Computed values

Crystal & Case & Theory & Hf partial atomic charge (IAO) [e] & Intrinsic atomic orbital charge on the benzoate ligand [e] & Average H2O ligand charge (IAO) [e] & Average net charge per OH⁻ ligand from IAO population analysis [e] & IAO charge on the most positive H [e] \\
\hline
aqueous [Hf(C₇H₅O₂)(OH)₃(H₂O)₂] complex & distorted pentagonal bipyramidal, singlet, ligand bound by 2 carboxyl O; ligand, in any protonation state: benzoate & ωB97M-V/SMD//B3LYP-D4 with no outer waters & 1.71 & -0.57 & 0.18 & -0.50 & 0.443 \\